KCuCO3 (space group C2/m) | r²SCAN | compression modulus: 34 GPa
Al₂GeIn₆N₁₀Zn (space group No. 1) | r²SCAN | ΔHf: -0.4 eV/atom
Mo₅S₁₀Se₂₀W₄ (space group No. 5) | r2SCAN with spin-orbit coupling | Eg (r2SCAN+SOC): 1.37 eV
Ga2Al7 (space group P-3m1), (0001) surface | r²SCAN | electron work function: 4.2 eV
Be₃Cd₂SSe₄ (space group No. 4) | r2SCAN+rVV10 | magnetic moment: 0.0 μB/atom
RhPdInBi (space group Cmcm) | a learned potential, on a structure that the potential relaxed and DFT didn't | V_MLIP (MLIP-relaxed geometry, not DFT-relaxed): 18.55 Å³/atom | ΔEf with both energy and relaxation from an ML potential instead of DFT: -0.358 eV/atom | MLIP energy above competing phases (MLIP-relaxed structure, no DFT relaxation): 83 meV per atom
strontium lanthanum selenide SrLa₂Se₄ (space group No. 122) | r²SCAN | magnetic moment: 0.0 μB/atom
Mo₃N₆O₆Sr₃Y₂ (space group No. 206) | r²SCAN | ΔHf: -2.1 eV/atom
LaSbSe₂Sr₄Te₂ (space group No. 160) | G0W0@r2SCAN (with r2SCAN's spin-orbit coupling added) | calculated smallest direct gap from G0W0 with spin-orbit coupling: 1.95 eV | smallest vertical gap minus band gap by single-shot GW including spin-orbit effects: 0.49 eV
sodium nickel oxide Na₂Ni₃O₇ (space group No. 2) | r2SCAN+U | rigidity modulus: 38 GPa | elastic modulus (E): 100 GPa
cobalt zinc boride Co₂Zn₂B (space group No. 12) | LDA | ΔHf: -0.2 eV/atom
nickel iridium boride Ni₁₅Ir₈B₆ (space group No. 225) | r²SCAN | magnetic moment: 0.4 μB/atom